Computed values

| Formula | Case | Functional | Remark | Charge transition level above the Si VBM for -1 → 0, at the fixed geometry of the initial charge state [eV] | Franck-Condon relaxation energy in charge state 0 after the vertical transition from -1 [eV] | Mass-weighted atomic displacement on charge capture or emission, ΔQ (0/-1) [amu^½ Å] |
|---|---|---|---|---|---|---|
| P on Si's site near the interface of SiO2 on Si(001) (model 3) | 1.5 Å into the amorphous SiO2 from interface 2, at a site bonded to 4 O | HSE06 | one site in one model; one charge is only metastable; includes a wider rearrangement of the stack; not converged with the cell's size; this method missed its lab check | 0.90 | 0.53 | 3.5 |